First-principles data

| compound | case | method | remark | result |
|---|---|---|---|---|
| gas-phase ligand-exchange reaction Al(C2H5)2(CH3) + Zn(C2H5)2 → Al(C2H5)3 + Zn(C2H5)(CH3) | - | ωB97X-D3(BJ) | - | d(Al-C) for the reacting bond of reactant 1 1.96 Å; Mayer bond order of the first reactant's reacting aluminum–carbon bond 1.08; Hirshfeld stockholder charge of the first reactant's aluminum atom 0.58 e; reacting Zn-C bond distance in reactant 2 1.96 Å; Zn–C Mayer bond order in the second reactant (reacting bond) 0.97; q_Hirshfeld(Zn) in reactant 2 0.48 e |
| hafnon (HfSiO4) | Si-on-Hf antisite defect next to La replacing Hf, in the q = -1 charge state | r2SCAN | such values missed their lab check | O 1s BE(defective) − BE(pristine), initial state only, single atom, higher-valued of 2 kinds of site at 3.7 Å from the defect centre -0.50 eV; O 1s binding energy shift relative to defect-free bulk in the initial-state approximation (single atom 4.1 Å from the defect centre) -0.73 eV |